Computed values

* (110)-oriented Si with H surface termination, cell's unreacted Si-H bonds (9, held in place) around the step H* + H* → H2(g) (at two bonded surface atoms (Si-H and Ge-H)), 1.3 nm² per periodic cell: PBEsol Born charges (remark: not checked against measurements; rough, from few k-points) summed IR stretch intensity (before the step, E ⊥ surface) 70 km/mol
* a-SiO2 (4.1 OH/nm²), cell's unreacted O-H bonds (2, held in place) around the step O-H* + (O)2HfCl2* → (O)3HfCl* + HCl (earlier: HfCl4 binds at O-H and loses Cl as HCl, then the grafted group loses Cl as HCl to another O-H), 1.5 nm² per periodic cell: PBEsol Born charges (remark: not checked against measurements; one small patch, and a learned potential made the glass; the product may have lower forms; rough, from few k-points) integrated molar absorption coefficient summed over their IR stretching bands (after the step, field normal to the surface) 16 km/mol